Computed values

La2PtAg in P4/mmm / r2SCAN / average QTAIM charge of La: 1.42 e / average QTAIM charge of Pt: -1.72 e / average QTAIM charge of Ag: -1.13 e
K3 Mg2 Na1 Pb2 in Pm / r2SCAN / average QTAIM charge of K: 0.72 e / average QTAIM charge of Na: 0.77 e / average QTAIM charge of Mg: 0.99 e / average QTAIM charge of Pb: -2.46 e